vdW-DF-cx run on YLuTa2S8 (P2/m), 1 + 1 superlattice finished: theoretical band-gap energy = 0.21 eV
HSE06@PBE run on 4H-ZnS (P6₃mc, No. 186) finished: theoretical band-gap energy = 3.35 eV [experimental value: band gap 3.85 eV (4H)]
TPSS run on Nb₂Fe (I4/mmm, No. 139) finished: theoretical band-gap energy = 0.00 eV
LDA run on HfTiSeTe₃ (Pm, No. 6) finished: theoretical band-gap energy = 0.00 eV
r2SCAN run on CrFeNi8 (P4/n), 2 + 2 superlattice finished: theoretical band-gap energy = 0.00 eV
GW (G0W0@HSE06) run on Bi2O3 (P-3m1) finished: theoretical band-gap energy = 1.99 eV [experimental value: Bi2O3 (phase not stated): band gap 2.8 eV (n-type electrode)]
TPSSh run on La₄Se₃S₃ (P-1, No. 2), 2:2 superlattice finished: theoretical band-gap energy = 1.28 eV
r2SCAN run on YGaCO (P6₃mc, No. 186) finished: theoretical band-gap energy = 1.96 eV